Au3Pb (Pm-3m) by DFT (PBEsol) -> crystal density 16.99 g/cm³, mean nearest-neighbour distance 3.021 Å, a 4.272 Å, mean distance between the gold site and the 12 closest atoms 3.021 Å
Sc4SN3 (Pm-3m) by DFT (PBEsol) -> crystal density 4.158 g/cm³, mean nearest-neighbour distance 2.332 Å, a 4.663 Å, average distance from S to its 6 nearest neighbors 2.332 Å, average distance from N to its 6 nearest neighbors 2.332 Å